Calculated properties

Compound & Symmetry & System & Functional & Result \\
\hline
Hf$_{3}$CoRu$_{2}$B$_{3}$ & Amm2 & (100)-plane biaxial strain: +2% & GGA-PBEsol & first-shell Hf bond distance (max.) 2.815 Å; strain perpendicular to the (100) plane -1.484 % \\
HfWO$_{5}$ & Pm & [001] axis strained uniaxially by +2.4% & r2SCAN meta-GGA & first-shell Hf bond distance (max.) 2.155 Å; average transverse strain -0.441 % \\
monoclinic HfO$_{2}$ & P2$_{1}$/c & (001)-plane biaxial strain: +1.5% & GGA-PBEsol & first-shell Hf bond distance (max.) 2.250 Å; strain perpendicular to the (001) plane -1.311 % \\
Y$_{2}$HfTiO$_{7}$ & Cm & (100)-plane biaxial strain: -0.5% & GGA-PBEsol & first-shell Hf bond distance (max.) 1.988 Å; strain perpendicular to the (100) plane 0.501 % \\
Hf$_{2}$CSi & Pmmn & - & r2SCAN meta-GGA & first-shell Hf bond distance (max.) 2.270 Å \\
Pb$_{2}$Hf$_{2}$N$_{3}$F$_{3}$ & Pmmm & - & GGA-PBE & first-shell Hf bond distance (max.) 2.320 Å \\
Hf$_{3}$Zr$_{2}$TiN$_{6}$ & C2/m & [001] axis strained uniaxially by +3.6% & r2SCAN meta-GGA & first-shell Hf bond distance (max.) 2.325 Å; average transverse strain -0.893 % \\
HfGeSi$_{2}$O$_{8}$ & Imm2 & - & GGA-PBEsol & first-shell Hf bond distance (max.) 2.041 Å \\